compound; space group; system; method; remark; E_f [eV atom⁻¹]; measured
MoReSe4; Cm; -; r²SCAN+rVV10; doubtful: it includes the strain energy of another functional's geometry; -0.45; -
TiSnS4; P3m1; -; SevenNet-0+D3(BJ) (machine-learned potential); -; -0.95; -
HfSi3C2Ge2; P3m1; -; rev-vdW-DF2; -; 0.09; -
In3GaAlP5; Cm; -; PBE; -; -0.33; -
ordered Zr0.75Ti0.25S2; Amm2; -; LDA; doubtful: it includes the strain energy of another functional's geometry; -1.40; -
ordered Na0.5Li0.5O; P3m1; -; SevenNet-l3i5 (machine-learned potential); -; -1.16; -
K2Nb2O3Se3; R3m; -; PBE; -; -1.48; -
PbCdTe2; Fd-3m; -; PET-MAD-S 1.6 (machine-learned potential); -; -0.47; -
Sn3ReS6Se2; P3m1; -; PBE+D3(BJ); -; -0.22; -
CaF2; P42/mnm; -; PW91; -; -3.92; CaF2 (fluorite, Fm-3m): formation enthalpy = -1215 kJ/mol (298 K)
SnCdGe2Sb4; Cm; -; WC; doubtful: it includes the strain energy of another functional's geometry; 0.27; -
TiCo2PdSi8; P4/mmm; -; r²SCAN; doubtful: it includes the strain energy of another functional's geometry; -0.31; -
HfCo4Al8; I4/mmm; -; PBEsol; -; -0.50; -
ordered Ta0.25Nb0.75Se2; P2/m; -; PBEsol; -; -0.68; -
CuCd2ZnO4; P3m1; -; MACE-MPA-0 (machine-learned potential); -; -1.03; -
In4S; P-421c; -; r²SCAN; doubtful: it includes the strain energy of another functional's geometry; -0.08; -
PbBeS2; R-3m; -; SevenNet-l3i5 (machine-learned potential); -; -0.35; -
Mn2NiZnAl4; Pmmm; -; SevenNet-0 (machine-learned potential); -; -0.29; -
MoReTe4; P-6m2; -; rSCAN; doubtful: it includes the strain energy of another functional's geometry; -0.07; -
ordered GaAs0.25Sb0.75; Fmm2; 50% unlike-species pairs, Amm2 ordering; r²SCAN; -; -0.27; -
Sn2O3; P21/c; -; PBE; -; -1.41; -
ordered Sn0.5Ge0.5C4; R3m; -; SevenNet-0 (machine-learned potential); -; 1.02; -
TiMoSi4; P21/m; -; WC; doubtful: it includes the strain energy of another functional's geometry; -0.40; -
PtNiGe3; P3m1; -; PBEsol; -; -0.18; -
W2MoN3; Imm2; 50% unlike-species pairs, Imm2 ordering; PET-OMAD-S (machine-learned potential); -; -0.38; -
TiCu2Al; P4/mmm; -; PBE; -; -0.18; -
Al3PAsSb; Cm; -; MACE-MPA-0 (machine-learned potential); -; -0.40; -
SnSi4C3Ge2; P3m1; -; rSCAN; doubtful: it includes the strain energy of another functional's geometry; 0.15; -
TaVO5; I4mm; -; PBE; doubtful: it includes the strain energy of another functional's geometry; -2.46; -
AgAl5Se8; F-43m; -; optB88-vdW; doubtful: it includes the strain energy of another functional's geometry; -0.81; -
ZrV2W3; Cmmm; -; SevenNet-l3i5 (machine-learned potential); -; 0.01; -
Ba3In2O6; I4/mmm; -; PBEsol; -; -2.23; -